Computed values

Formula	Space group	Case	Functional	Result
PbSb2O6	P-31m	+1.6% biaxial strain in the (10-10) plane	r2SCAN	hole conductivity effective mass (directional harmonic mean) 0.686 m0; ΔE vs. the undeformed cell 3.844 meV atom⁻¹; average in-plane stress (σxx + σyy)/2 (tensile > 0) 2.584 GPa
ordered PbS0.5Se0.5	Amm2, No. 38	-	rVV10	hole conductivity effective mass (directional harmonic mean) 0.228 m0
ordered Hf0.5Ti0.5O2	P-421m, No. 113	-	r2SCAN	hole conductivity effective mass (directional harmonic mean) 2.201 m0
ZrSi5N8	R-3m	-	GFN1-xTB (tight binding)	hole conductivity effective mass (directional harmonic mean) 0.995 m0; GH 148.4 GPa; aggregate Young's modulus Y (VRH) 365.6 GPa; elastic stiffness c11 426.4 GPa; elastic stiffness c12 98.63 GPa